The 13 non-hydroxyl O atoms (those within 4 Å of the defect) at interstitial H (charge -1; as a hydroxyl; nearest metals In at 2.5 Å, In at 2.6 Å, Ga at 2.6 Å, In at 2.6 Å and In at 2.8 Å) in amorphous In-Ga-Zn oxide (In:Ga:Zn = 3:2:1) was studied in r2SCAN (remark: not checked against measurements; a learned potential made the glass; it may ionize in a larger cell; metals trap two of the electrons, and in HSE06 such forms are almost never as stable as charge +1; without the cell's charged background, about 0.2 eV higher per unit of positive charge), where its initial-state ⟨EB(defect) − EB(no defect)⟩ for the O 1s level of the same atoms equals -0.08 eV. Within r2SCAN, the 16 O atoms (those within 4 Å of the defect) at an O vacancy holding two H (charge 0; as two H on metals; the missing O was bonded to 2 In and 2 Ga; nearest metals Ga at 2.2 Å, In at 2.3 Å, In at 2.4 Å, Ga at 2.5 Å and In at 3.4 Å) in amorphous In-Ga-Zn oxide (In:Ga:Zn = 2:3:1) (remark: not checked against measurements; a learned potential made the glass) is found to have an initial-state ⟨EB(defect) − EB(no defect)⟩ for the O 1s level of the same atoms of -0.06 eV. Within r2SCAN, the 15 non-hydroxyl O atoms (those within 4 Å of the defect) at interstitial H (charge +1; as a hydroxyl; nearest metals Ga at 2.3 Å, Zn at 2.5 Å, Zn at 2.5 Å, Ga at 2.9 Å and Ga at 3.1 Å) in a-Ga-Zn-O (cation ratio Ga:Zn = 2:1) (remark: not checked against measurements; a learned potential made the glass; without the cell's charged background, about 0.2 eV higher per unit of positive charge) is found to have an initial-state ⟨EB(defect) − EB(no defect)⟩ for the O 1s level of the same atoms of 0.16 eV. Within r2SCAN, the 12 O atoms (those within 4 Å of the defect) at an O vacancy (charge 0; the missing O was bonded to 3 Ga; nearest metals Ga at 1.5 Å, Ga at 1.6 Å, Ga at 2.6 Å, Ga at 3.5 Å and Zn at 3.5 Å) in a-InGaZnO (In:Ga:Zn = 1:4:1) (remark: not checked against measurements; a learned potential made the glass) is found to have an initial-state ⟨EB(defect) − EB(no defect)⟩ for the O 1s level of the same atoms of 0.00 eV. Within r2SCAN, the 13 O atoms (those within 4 Å of the defect) at an O vacancy holding one H (charge -1; as H on metal; the missing O was bonded to 2 In and 1 Ga; nearest metals In at 1.6 Å, Ga at 1.8 Å, In at 2.2 Å, In at 3.5 Å and In at 3.5 Å) in a-In-Ga-O (cation ratio In:Ga = 2:1) (remark: not checked against measurements; a learned potential made the glass; it may ionize in a larger cell; metals trap two of the electrons, and in HSE06 such forms are almost never as stable as charge +1; without the cell's charged background, about 0.2 eV higher per unit of positive charge) is found to have an initial-state ⟨EB(defect) − EB(no defect)⟩ for the O 1s level of the same atoms of 0.01 eV. The 15 O atoms (those within 4 Å of the defect) at an O vacancy holding one H (charge -1; as H on metal; the missing O was bonded to 2 In, 1 Ga and 1 Zn; nearest metals In at 1.8 Å, Zn at 1.9 Å, Ga at 2.3 Å, In at 2.6 Å and Zn at 3.0 Å) in amorphous InGaZnO4 was studied in r2SCAN (remark: not checked against measurements; a learned potential made the glass; it may ionize in a larger cell; metals trap two of the electrons, and in HSE06 such forms are almost never as stable as charge +1; without the cell's charged background, about 0.2 eV higher per unit of positive charge), where its initial-state ⟨EB(defect) − EB(no defect)⟩ for the O 1s level of the same atoms equals -0.14 eV. Within r2SCAN, the 11 O atoms (those within 4 Å of the defect) at an O vacancy (charge +2; the missing O was bonded to 1 In and 2 Zn; nearest metals Zn at 2.0 Å, Zn at 2.1 Å, In at 2.2 Å, Zn at 3.4 Å and Zn at 3.6 Å) in a-In-Zn-O (cation ratio In:Zn = 1:1) (remark: not checked against measurements; a learned potential made the glass; without the cell's charged background, about 0.2 eV higher per unit of positive charge) is found to have an initial-state ⟨EB(defect) − EB(no defect)⟩ for the O 1s level of the same atoms of 0.15 eV. The 90 O atoms in a-InGaZnO (In:Ga:Zn = 2:1:3) (defect-free, quenched sample 6) was studied in r2SCAN (remark: not checked against measurements; a learned potential made the glass), where its average initial-state O 1s binding energy shift of the 3 atoms bonded to 2 Ga and 1 Zn, relative to the average over all O atoms equals 0.04 eV, its average initial-state O 1s binding energy shift of the 3 atoms bonded to 1 Ga and 3 Zn, relative to the average over all O atoms equals 0.34 eV, its average initial-state O 1s binding energy shift of the 5 atoms bonded to 2 In and 1 Ga, relative to the average over all O atoms equals -0.16 eV, its initial-state O 1s core-level shift (CLS) averaged over the 3 sites bonded to 2 In, 1 Ga and 1 Zn and referenced to the mean binding energy of all O sites equals 0.23 eV, its average initial-state O 1s binding energy shift of the 14 atoms bonded to 2 In and 2 Zn, relative to the average over all O atoms equals 0.02 eV and its average initial-state O 1s binding energy shift of the 8 atoms bonded to 3 In and 1 Zn, relative to the average over all O atoms equals -0.14 eV. Within r2SCAN, the 11 non-hydroxyl O atoms (those within 4 Å of the defect) at interstitial H (charge +1; as a hydroxyl; nearest metals Ga at 2.4 Å, Ga at 2.5 Å, Ga at 2.6 Å, Zn at 2.9 Å and Zn at 3.1 Å) in a-Ga-Zn-O (cation ratio Ga:Zn = 1:1) (remark: not checked against measurements; a learned potential made the glass; includes a lasting rearrangement of the glass; without the cell's charged background, about 0.2 eV higher per unit of positive charge) is found to have an initial-state ⟨EB(defect) − EB(no defect)⟩ for the O 1s level of the same atoms of -0.03 eV. Within r2SCAN, the 84 O atoms in amorphous In-Ga-Zn oxide (In:Ga:Zn = 1:3:6) (defect-free, quenched sample 7) (remark: not checked against measurements; a learned potential made the glass) is found to have an average initial-state O 1s binding energy shift of the 3 atoms bonded to 1 In and 2 Zn, relative to the average over all O atoms of -0.59 eV, an average initial-state O 1s binding energy shift of the 5 atoms bonded to 1 In and 3 Zn, relative to the average over all O atoms of -0.07 eV and a mean initial-state ΔEB(O 1s) for the 7 sites with O–Zn coordination number 4 (zero at the mean of all O sites) of 0.12 eV. The 10 O atoms (those within 4 Å of the defect) at an O vacancy (charge 0; the missing O was bonded to 1 Ga and 3 Zn; nearest metals Zn at 1.4 Å, Zn at 1.8 Å, Zn at 1.9 Å, Ga at 3.0 Å and Zn at 3.4 Å) in a-Ga-Zn-O (cation ratio Ga:Zn = 1:5) was studied in r2SCAN (remark: not checked against measurements; a learned potential made the glass; includes a lasting rearrangement of the glass), where its initial-state ⟨EB(defect) − EB(no defect)⟩ for the O 1s level of the same atoms equals -0.13 eV. Within r2SCAN, the 108 O atoms in a-In-Ga-O (cation ratio In:Ga = 1:5) (defect-free, quenched sample 4) (remark: not checked against measurements; a learned potential made the glass) is found to have a mean initial-state ΔEB(O 1s) for the 3 sites with O–Ga coordination number 2 (zero at the mean of all O sites) of -0.77 eV, a mean initial-state ΔEB(O 1s) for the 44 sites with O–Ga coordination number 3 (zero at the mean of all O sites) of 0.16 eV, an average initial-state O 1s binding energy shift of the 3 atoms bonded to 2 In and 1 Ga, relative to the average over all O atoms of 0.02 eV, an average initial-state O 1s binding energy shift of the 6 atoms bonded to 2 In and 2 Ga, relative to the average over all O atoms of 0.02 eV, an average initial-state O 1s binding energy shift of the 44 atoms bonded to 1 In and 2 Ga, relative to the average over all O atoms of -0.11 eV and an average initial-state O 1s binding energy shift of the 5 atoms bonded to 1 In and 3 Ga, relative to the average over all O atoms of 0.11 eV.